DFT results

Formula & Symmetry & System & Theory & Result \\
\hline
CoPt$_{4}$ & - & thin (10$\bar{1}$1)-oriented layer, slab thickness ca. 7 Å, Miller indices {733} referred to the underlying cubic lattice & DFT-r2SCAN & density of states within about 0.2 eV of the Fermi level 1.246 states/eV per atom; spin polarisation near the Fermi level -27.33 %; largest spin moment on one atom 2.232 μB \\
TaWReS$_{6}$ & Cm, #8 & two-dimensional crystal, 1-layer & HSE12s+SOC & electron affinity 4.44 eV \\
SrAg$_{2}$Zn & R3m, #160 & (11$\bar{2}$0) surface, 4.5 Å thick & DFT-HSE06 & density of states within about 0.2 eV of the Fermi level 0.279 states/eV per atom \\
Au$_{8}$CuIn$_{2}$ & Immm, #71 & (001) surface, 17.7 Å thick & DFT-r2SCAN & mean distance to the nearest neighbour 2.786 Å; distance between the film's outermost nuclei 16.14 Å; shortest distance between two atoms 2.717 Å \\